DFT results

iseite (Mn2Mo3O8) by r2SCAN+U and HSE06 (remark: signs depend on the cell's orientation) => piezoelectric matrix element d15 (strain-charge form) 5.3 pC/N, piezoelectric matrix element d31 (strain-charge form) 0.5 pC/N, piezoelectric matrix element d33 (strain-charge form) 0.4 pC/N
benitoite-type BaTiGe3O9 by r²SCAN => largest linear electro-optic coefficient 1.35 pm/V, largest EO figure of merit n³r 8.23 pm/V, maximum electro-optic figure of merit n³r/ε (ε along the field) 0.73 pm/V
NiCoRhO4 [P4122, #91] by r2SCAN+U => vibrational Helmholtz free energy at 50 K 66 meV per atom, vibrational Helmholtz free energy at 100 K 65 meV per atom, vibrational Helmholtz free energy at 200 K 57 meV per atom, vibrational Helmholtz free energy at 298 K 42 meV per atom, vibrational Helmholtz free energy at 600 K -39 meV per atom, vibrational Helmholtz free energy at 1000 K -204 meV per atom
MgNi2O4 [I41/a, #88] by r2SCAN+U => ∂Pa/∂T at constant strain at 300 K 3.1 MPa/K, compressive thermal stress along b per unit temperature rise in a fixed cell at 300 K 3.1 MPa/K, thermal pressure slope ∂Pth/∂T along c at 300 K 3.6 MPa/K
NiSiTe [Pca21] by r2SCAN with spin–orbit coupling (remark: The undoped crystal's own electrons and holes change the coefficient by 10 μV/K or more up to 10²¹ per cm³ at 300 K, up to 10²¹ at 600 K and up to 10²¹ at 900 K, and the second set's often at heavier doping and lower temperature too. Those values hang on the overlap, and on giving electrons and holes the same relaxation time. r2SCAN can close a real gap. HSE06 gives these bands no gap) => a-axis Seebeck coefficient αa (undoped, T = 300 K) 39 μV K⁻¹, a-axis Seebeck coefficient αa (undoped, T = 600 K) 61 μV K⁻¹, a-axis Seebeck coefficient αa (undoped, T = 900 K) 64 μV K⁻¹, thermoelectric power of the undoped crystal parallel to the b axis at 300 K 47 μV K⁻¹, thermoelectric power of the undoped crystal parallel to the b axis at 600 K 78 μV K⁻¹, thermoelectric power of the undoped crystal parallel to the b axis at 900 K 79 μV K⁻¹
ScSnNbO6 [P42nm], electrons by r2SCAN with spin–orbit coupling => maximum power factor per unit relaxation time (PF/τ) at 300 K 5.5 ×10¹⁰ W/(m K² s), maximum power factor per unit relaxation time (PF/τ) at 600 K 15 ×10¹⁰ W/(m K² s), maximum power factor per unit relaxation time (PF/τ) at 900 K 23 ×10¹⁰ W/(m K² s)
BP3N6 [P21/c, #14], at T = 300 K by r²SCAN => lattice thermal conductivity along the a axis 83 W/m·K, κ_lat (b axis) 88 W/m·K, κL along c 78 W/m·K
HfZr3S8 [R-3m, #166] by r2SCAN and r2SCAN+rVV10 => electronic contribution to the dielectric constant 7.64, lattice contribution to the static dielectric constant 21.4, index of refraction 2.76, linear birefringence 0.887, reflectivity below the band gap 0.220, electronic polarizability 46.0 Å³ per formula unit
ordered Mg0.5Hg0.5S [P3m1, #156] by r²SCAN => fixed-lattice el-ph contribution to dE_g/dT at 300 K -0.29 meV/K, zero-point vibrational correction to the bandgap without lattice expansion -95 meV, electron-phonon renormalization of the band gap at 300 K (fixed lattice) -148 meV
La4VOSe6 [P63mc, #186], at T = 300 K by r²SCAN => lattice thermal conductivity κL of an individual 100 nm crystallite along the a axis 0.60 W/m·K, b-axis lattice thermal conductivity of a single 100 nm grain 0.60 W/m·K, grain-interior phonon thermal conductivity parallel to c at 100 nm grain size 0.84 W/m·K
argyrodite Li6O(PO4)Br, mobile holes (h⁺) by r2SCAN with spin–orbit coupling (remark: The holes are so heavy that they may hop rather than move in bands, which the calculation assumes) => 900 K Seebeck coefficient when doped to 1e+18 carriers per cubic centimeter 943 μV K⁻¹, 900 K Seebeck coefficient when doped to 1e+19 carriers per cubic centimeter 744 μV K⁻¹, 900 K Seebeck coefficient when doped to 1e+20 carriers per cubic centimeter 546 μV K⁻¹, 900 K Seebeck coefficient when doped to 1e+21 carriers per cubic centimeter 348 μV K⁻¹
Na2MgCl4 [Pbam, #55] by r²SCAN => electronic contribution to the dielectric constant 2.57, lattice contribution to the static dielectric constant 4.33, index of refraction 1.60, linear birefringence 0.017, reflectivity below the band gap 0.054, electronic polarizability 12.7 Å³ per formula unit [observed: refractive index = 1.6 (at 589 nm, greatest principal value)]
MgGaAlTe2Se2 [P1] by r2SCAN and r2SCAN+rVV10 => electronic contribution to the dielectric constant 6.33, lattice contribution to the static dielectric constant 2.64, index of refraction 2.52, linear birefringence 0.097, reflectivity below the band gap 0.186, electronic polarizability 30.5 Å³ per formula unit
K2PbCu(NO2)6 [Fmmm, #69] by r²SCAN (remark: without LO-TO splitting) => highest phonon wavenumber at q = 0 (without LO–TO splitting) 1390 1/cm
GeB3 [Imma, #74], free carriers (electrons) by r2SCAN with spin–orbit coupling => 600 K Seebeck coefficient when doped to 1e+18 carriers per cubic centimeter -621 μV K⁻¹, 600 K Seebeck coefficient when doped to 1e+19 carriers per cubic centimeter -423 μV K⁻¹, 600 K Seebeck coefficient when doped to 1e+20 carriers per cubic centimeter -228 μV K⁻¹, 600 K Seebeck coefficient when doped to 1e+21 carriers per cubic centimeter -61 μV K⁻¹
Tl4CdV5O15Cl [P4] by r²SCAN => ν of the strongest IR band 693 1/cm, infrared intensity IIR of the strongest IR-active phonon 8922 km/mol, infrared intensity sum 26646 km/mol, highest polar LO phonon frequency 1055 1/cm